Simulation summary

formula  symmetry  case  functional  remark  specific surface energy [J/m²]
Rb2Ta2WTeO12  C2/m  (10-3) surface  r2SCAN  perhaps lowered by a distortion  0.86